We ran r2SCAN+rVV10 on BiCaLi (space group F-43m) and found that its theoretical density is 4.57 g/cc, its energy relative to competing phases is 124 meV per atom and its cohesion energy is 2.97 eV per atom.
When F4InNa (space group P2/c) is calculated with DFT (r2SCAN), the E_form is -2.90 eV per atom.
When MoO7WZn (space group P21/m) is calculated with DFT (r2SCAN), the cell volume per atom is 12.0 Å^3/atom.
We ran DFT (r2SCAN) on Ca5Ir3N8Sr2 (space group P4mm) and found that its calculated VBM–CBM gap is 0.00 eV.
We ran DFT-PBE on manganese(IV) fluoride (MnF4) (space group I41md) and found that its E_form is -2.25 eV per atom. Measurements on MnF4 (phase not stated) find a formation enthalpy of -2.297 eV/atom (298 K).
When CoCrMnO4 (space group C2/c) is calculated with r2SCAN+U, the cell volume per atom is 10.6 Å^3/atom.
We ran DFT (r2SCAN) on As2EuRh2 (space group I4/mmm) and found that its G is 30 GPa and its tensile modulus is 79 GPa.
We ran DFT (r2SCAN) on gadolinium dicarbide (GdC2) (space group Cmcm) and found that its E_form is -0.28 eV per atom. In the lab, GdC2 (I4/mmm) shows a formation enthalpy of -25 kcal/mol (298 K).
When MoO4Y (space group I41/a) is calculated with r2SCANh, the cell volume per atom is 12.3 Å^3/atom.
We ran DFT (r2SCAN) on S2ScTl (space group P63/mmc) and found that its E_form is -1.56 eV per atom.
When VFe2Ru (space group P4mm) is calculated with DFT (r2SCAN), the cell volume per atom is 12.7 Å^3/atom.
We ran DFT (r2SCAN) on Ir3Sc (space group P4/mmm) and found that its theoretical density is 17.10 g/cc, its energy relative to competing phases is 54 meV per atom, its cohesion energy is 6.95 eV per atom and its total density of states (TDOS) at EF is 0.64 per eV per atom.
When Cs2PbBi2 (space group Ibam) is calculated with DFT (r2SCAN), the E_form is -0.38 eV per atom.
When BaCd2F6 (space group P63/mcm) is calculated with the learned potential PET-MAD, at its own relaxed structure and not DFT's, the V0 (MLIP-relaxed structure) is 18.35 Å^3/atom, the ML-potential energy of formation for structures optimised with the same potential is -3.007 eV per atom and the MLIP energy above competing phases (MLIP-relaxed structures) is 73 meV per atom.
When copper dichloride (CuCl2) (space group C2/c) is calculated with r2SCAN+rVV10, the theoretical density is 3.66 g/cc and the cohesion energy is 3.02 eV per atom. In experiments on CuCl2 (C2/m), the density is 3.386 g/cm³ and the cohesive energy is 2.85 eV per atom (heats of formation).
We ran hybrid DFT (HSE06) on vanadium(III) oxide bromide (VOBr) (space group Pmmn) and found that its calculated VBM–CBM gap is 2.80 eV.
We ran DFT-PBE on KSmTe2 (space group R-3m) and found that its cell volume per atom is 37.3 Å^3/atom.
When N6Pa3U (space group P2/m) is calculated with DFT-PBE, the cell volume per atom is 15.5 Å^3/atom.
When La2MnO6Rh (space group P21/c) is calculated with DFT-PBE, the E_form is -2.35 eV per atom.
When BaTi6S8 (space group R-3) is calculated with DFT-PBE, the max. atomic moment is 0.34 μ_B, the Js is 0.11 T, the unsigned degree of spin polarisation at EF is 69 % and the E(lowest non-FM order) − E(FM) is 12 meV per magnetic atom.
We ran hybrid DFT (HSE06) on Li4MoO5 (space group I4) and found that its calculated minimum direct band gap is 4.42 eV.
We ran r2SCAN+rVV10 on BaPbTl2 (space group P4/mmm) (ISPIN = 1) and found that its E_form is -0.38 eV per atom.
When BaFe2O4 (space group P6322) is calculated with r2SCAN+U, the maximum altermagnetic spin splitting is 0.05 eV and the altermagnetic (AM) stabilisation energy ΔE = min(E_non-AM) − min(EAM) is 73.2 meV per magnetic atom.
We ran r2SCAN+rVV10 on AlCdF6Li (space group P312) and found that its calculated VBM–CBM gap is 5.68 eV.